DFT results

When Sn2PbZnSeTe3 (Amm2) is calculated with HSE06, the enthalpy of mixing ΔH_mix from the Amm2 end members Pb3ZnSeTe3 and Sn3ZnSeTe3 is -2.738 meV per atom.